Calculated properties

the gas-phase dissociative electron attachment e⁻ + PtCl2(cod) → PtCl2⁻ + cod, cod: 1,5-cyclooctadiene | B2GP-PLYP-D3(BJ)//ωB97X-D3(BJ) (remark: not checked against measurements) | thermodynamic threshold energy at 0 K 0.20 eV
gas-phase ion-pair formation e⁻ + CrO2(OH)(OiPr) → CrO2(OH)⁻ + OiPr⁺ (rearranged) + e⁻ | ωB97M-V//ωB97X-D3(BJ) (remark: not checked against measurements; the double hybrid and the other functionals disagree) | thermodynamic threshold energy at 0 K 5.65 eV
the gas-phase ion-pair formation e⁻ + PhPO3H2 → Ph⁺ + PO(OH)2⁻ + e⁻, parent molecule: phenylphosphonic acid | CCSD(T)//ωB97X-D3(BJ) (remark: not checked against measurements) | thermodynamic threshold energy at 0 K 10.24 eV
the gas-phase dissociative ionization e⁻ + Ti(CH2Ph)Cl3 → Ti(CH2Ph)Cl2⁺ (rearranged) + Cl + 2 e⁻ | r2SCAN-D4//ωB97X-D3(BJ) (remark: not checked against measurements) | thermodynamic threshold energy at 0 K 10.71 eV
gas-phase dissociative ionization e⁻ + SbCl2(SMe) → SbCl2 + SMe⁺ (rearranged) + 2 e⁻ | CCSD(T)//ωB97X-D3(BJ) (remark: not checked against measurements) | thermodynamic threshold energy at 0 K 10.41 eV
gas-phase dissociative ionization e⁻ + SiCl2(OtBu) → SiCl(OtBu) + Cl⁺ + 2 e⁻ | CCSD(T)//ωB97X-D3(BJ) (remark: not checked against measurements) | thermodynamic threshold energy at 0 K 15.59 eV
the gas-phase dissociative ionization e⁻ + IrCp(PH3) → IrCp + PH3⁺ + 2 e⁻ | CCSD(T)//ωB97X-D3(BJ) (remark: not checked against measurements) | thermodynamic threshold energy at 0 K 12.22 eV
the gas-phase dissociative ionization e⁻ + SnMe3(NiPr2) → SnMe2(NiPr2) + CH3⁺ + 2 e⁻ | ωB97M-V//ωB97X-D3(BJ) (remark: not checked against measurements) | thermodynamic threshold energy at 0 K 12.59 eV
gas-phase dissociative ionization e⁻ + InMe2(iPr-amd) → InMe2 + iPr-amd⁺ (rearranged) + 2 e⁻, iPr-amd: N,N'-diisopropylacetamidinato | r2SCAN-D4//ωB97X-D3(BJ) (remark: not checked against measurements) | thermodynamic threshold energy at 0 K 9.20 eV
electron-impact fragmentation of WOCl4(AsH3) gas into the cation WCl4(AsH3)⁺ and the atomic anion O⁻ | CCSD(T)//ωB97X-D3(BJ) (remark: not checked against measurements; some of this molecule's thresholds have a large triples correction) | thermodynamic threshold energy at 0 K 12.26 eV
gas-phase dissociative ionization e⁻ + Co(NH2)(iPr-amd) → Co(NH2) + iPr-amd⁺ (rearranged) + 2 e⁻, iPr-amd: N,N'-diisopropylacetamidinato | r2SCAN-D4//ωB97X-D3(BJ) (remark: not checked against measurements) | thermodynamic threshold energy at 0 K 9.57 eV
gas-phase dissociative ionization e⁻ + SiH(NMe2)2 → SiH(NMe2) + NMe2⁺ (rearranged) + 2 e⁻ | CCSD(T)//ωB97X-D3(BJ) (remark: not checked against measurements) | thermodynamic threshold energy at 0 K 7.92 eV